Simulation summary

Compound, System, Method, Remark, Result
m-phase ZrO2 (P21/c) with a cerium content of 6.25% of all cations, "Zr30Ce2O64 SQS supercell, one configuration, matched to the polar phase's (001) plane at -3% biaxial strain, own lowest-energy orientation", LDA, not checked against measurements; the monoclinic phase is strongly distorted, "⟨ε^S⟩, static relative permittivity 20.2; static ε^S33 in the film frame, long axis along the normal and twofold axis in the plane 18.5; average high-frequency dielectric constant ε∞ 5.45; smallest principal value of εr^S (static) 18.4; intermediate principal clamped static permittivity ε^S 19.0; largest principal static dielectric constant at fixed strain 23.2"
Zn-doped tetragonal (P42/nmc) Hf0.5Zr0.5O2 with Zn on 3.12% of cation sites and compensating vacancies on 1.56% of O sites, "Zr16Hf15ZnO63 SQS supercell, one configuration, matched to the polar phase's (111) plane at -2% biaxial strain, own lowest-energy orientation", r2SCAN, "the same calculation in r2SCAN+rVV10 missed its lab check; the tetragonal cell is distorted, and is tetragonal only on average", "⟨ε^S⟩, static relative permittivity 29.8; strain-clamped static relative permittivity normal to the film, c axis at about 55° to the normal 28.3; smallest principal value of εr^S (static) 17.6; intermediate principal clamped static permittivity ε^S 33.0; largest principal static dielectric constant at fixed strain 38.9"
"TiO2:Al (rutile, 2 Al_Ti + 1 V_O in 8 f.u.)", "lowest arrangement found, (110) film strained 50% of the way to the lattice of RuO2, space group Cm, the ideal rutile cell's axes a ≤ b, single domain at 0 K and fixed strain", r2SCAN+rVV10 with PBEsol's Born charges and ε∞, this method missed its lab check; undoped rutile TiO2 comes out much too soft, mean zero-frequency dielectric permittivity ε(0) 50.9; out-of-plane static κ 31.6; static k-value in the a direction 31.1; static εr along b 31.1; static dielectric tensor component εcc 90.5
B-substituted polar orthorhombic HfO2 with B on 6.25% of cation sites and 1.56% of the O sites vacant to compensate it, "0 GPa, Hf30B2O63 quasirandom supercell, single configuration", PBEsol, -, "⟨ε^S⟩, static relative permittivity 21.9; κ along the long axis a (static, fixed strain) 19.3; εb at fixed strain (static) 23.2; clamped static relative permittivity along the polar axis c 23.2"
Gd-doped tetragonal (P42/nmc) HfO2 with Gd on 12.5% of cation sites and compensating vacancies on 3.12% of O sites, "0 GPa, Hf28Gd4O62 quasirandom supercell, single configuration", r2SCAN, "the same calculation in r2SCAN+rVV10 missed its lab check; the tetragonal cell is distorted, and is tetragonal only on average; the cell is held, and may deform if free", "⟨ε^S⟩, static relative permittivity 30.5; smallest principal value of εr^S (static) 27.8; intermediate principal clamped static permittivity ε^S 28.7; largest principal static dielectric constant at fixed strain 35.0"
Ca-substituted polar orthorhombic HfO2 with Ca on 3.12% of cation sites and 1.56% of the O sites vacant to compensate it, "(111) film, 0% epitaxial strain, one Hf31CaO63 SQS supercell", PBEsol, not checked against measurements, "⟨ε^S⟩, static relative permittivity 22.2; low-frequency dielectric constant along the growth direction at constant strain 22.6; average high-frequency dielectric constant ε∞ 5.07; κ along the long axis a (static, fixed strain) 19.9; εb at fixed strain (static) 24.0; clamped static relative permittivity along the polar axis c 22.7"
tetragonal HfO2 (P42/nmc) with cation sites 6.25% occupied by Sc and O sites 1.56% vacant for compensation and 3.12% vacant uncompensated, "0 GPa, Hf30Sc2O61 quasirandom supercell, single configuration", r2SCAN, "the same calculation in r2SCAN+rVV10 missed its lab check; the tetragonal cell is distorted, and is tetragonal only on average", "⟨ε^S⟩, static relative permittivity 26.5; smallest principal value of εr^S (static) 20.2; intermediate principal clamped static permittivity ε^S 27.3; largest principal static dielectric constant at fixed strain 31.9"
"Pca2₁ HfO2 with 6.25% Sr on cation sites and compensating vacancies on 3.12% of O sites, dopants filling adjacent cation planes perpendicular to the b axis in turn", "Hf30Sr2O62 supercell, cell shape and volume relaxed to zero stress", r2SCAN+rVV10, -, "⟨ε^S⟩, static relative permittivity 21.3; κ along the long axis a (static, fixed strain) 19.9; εb at fixed strain (static) 21.6; clamped static relative permittivity along the polar axis c 22.3"
polar orthorhombic (Pca21) HfO2 with Ti on 12.5% of the cation sites, "(001) film at 0% biaxial strain, one quasi-random Hf28Ti4O64 cell", r2SCAN, not checked against measurements, "⟨ε^S⟩, static relative permittivity 27.1; low-frequency dielectric constant along the growth direction at constant strain 29.2; average high-frequency dielectric constant ε∞ 4.97; κ along the long axis a (static, fixed strain) 22.3; εb at fixed strain (static) 29.7; clamped static relative permittivity along the polar axis c 29.2"
Ba-substituted polar orthorhombic ZrO2 with Ba on 3.12% of cation sites and 1.56% of the O sites vacant to compensate it, "(111) film, -2% epitaxial strain, one Zr31BaO63 SQS supercell", LDA, not checked against measurements, "⟨ε^S⟩, static relative permittivity 24.0; low-frequency dielectric constant along the growth direction at constant strain 25.1; average high-frequency dielectric constant ε∞ 5.49; κ along the long axis a (static, fixed strain) 20.6; εb at fixed strain (static) 24.4; clamped static relative permittivity along the polar axis c 27.1"
La-substituted polar orthorhombic Hf0.5Zr0.5O2 with La on 6.25% of cation sites and 1.56% of the O sites vacant to compensate it, "(111) film, +3% epitaxial strain, one Hf15Zr15La2O63 SQS supercell", LDA, not checked against measurements, "⟨ε^S⟩, static relative permittivity 31.9; low-frequency dielectric constant along the growth direction at constant strain 30.6; average high-frequency dielectric constant ε∞ 5.27; κ along the long axis a (static, fixed strain) 23.6; εb at fixed strain (static) 30.9; clamped static relative permittivity along the polar axis c 41.2"
tetragonal (P42/nmc) Hf0.5Zr0.5O2 doped with 12.5 at.% Ti (cation basis), "Hf14Zr14Ti4O64 SQS supercell, one configuration, matched to the polar phase's (001) plane at 0% biaxial strain, own lowest-energy orientation", r2SCAN, "the same calculation in r2SCAN+rVV10 missed its lab check; the tetragonal cell is distorted, and is tetragonal only on average", "⟨ε^S⟩, static relative permittivity 40.6; out-of-plane static permittivity at fixed strain, fourfold axis in plane 50.9; smallest principal value of εr^S (static) 18.7; intermediate principal clamped static permittivity ε^S 49.3; largest principal static dielectric constant at fixed strain 53.7"